DFT results

crystal  space group  case  theory  remark  result
ordered Ag2CdSi0.5Ge0.5S4  Pm, no. 6  -  OFR2  doubtful: it includes the strain energy of another functional's geometry  formation enthalpy -0.46 eV per atom
intermetallic Sr2MgAu  -  thin film exposing the (110) face, ca. 8 Å thick, in the ordered crystal's own setting, outermost Au sites occupied by Cu  v2-sregTM  doubtful  average DOS within approximately ±0.2 eV of the Fermi level 0.916 states/eV per atom
Ag7Cu  Cmmm  -  HSE12s  -  average DOS within approximately ±0.4 eV of the Fermi level 0.226 states/eV per atom
KCsSiH6  F-43m, no. 216  (110)-oriented surface, film 8.6 angstroms in thickness  PBEsol+D3(BJ)  -  E_vac − E_CBM 1.91 eV